First-principles data

## Ge6Si in C2/m, neutral Ge vacancy (site 2 of 6), 42-atom cell, Si-rich
PET-OMat-S (machine-learned potential) results
formation energy: 2.39 eV